First-principles data

crystal	space group	system	functional	remark	result
Ca2PdPt5Al4	Cmmm	-	HSEsol	doubtful	electronic density of states near the Fermi level (within about 0.4 eV) 0.205 states/eV per atom
Pb2CuFeO3S	P4/nmm	-	MACE-MPA-0 (machine-learned potential)	-	lowest Γ-point phonon frequency excluding acoustic modes (imaginary reported as negative) -105.4 cm^-1
Mg2CdHgTe4	I-4	+3% biaxial strain in the (001) plane	PBEsol	-	calculated direct band gap 0.917 eV
Mo4W5	P-3m1	on the lattice of Ta4W5	MS-B86bl	-	calculated VBM–CBM gap 0.0 eV
Cr2TiTe2Se2	Cm	-1.5% uniaxial strain along [100], other dimensions held	SOGGA11	-	magnetic moment per atom 0.9 μB per atom
Rh5Ge	C2/m	-	r²SCAN	-	lattice constant a 4.667 Å; unit-cell edge length b 8.121 Å; unit-cell parameter c 4.639 Å; volumetric mass density 11.76 g cm⁻³; nearest-neighbor distance averaged over all atoms 2.674 Å; conventional unit cell angle β 109.4 °
Ag2IrBr6	Fm-3m	-	r²SCAN	-	cell volume per atom 27 Å3/atom
Pt3Cu3Ga2	Pmmm	-	HSE06	-	cell volume per atom 14 Å3/atom
Ta5Mn4Co	P4/mmm	-	r²SCAN	-	electronic density of states near the Fermi level (within about 0.2 eV) 0.276 states/eV per atom; spin polarisation of the electronic states near the Fermi level 31.13 %; maximum local spin moment 1.564 μB
CuAgAl2S3Te	P1	P1 order with 67% unlike pairs	HSE06	-	lattice constant a 5.652 Å; unit-cell edge length b 5.764 Å; unit-cell parameter c 6.639 Å; volumetric mass density 4.234 g cm⁻³; nearest-neighbor distance averaged over all atoms 2.353 Å
Sr2Au6In	Fm-3m	-	PBEsol	-	cell volume per atom 23 Å3/atom
Cs4Na2SbP	P-6m2	-	N12	without LO-TO splitting	maximum zone-center phonon frequency (no LO-TO splitting) 159 cm^-1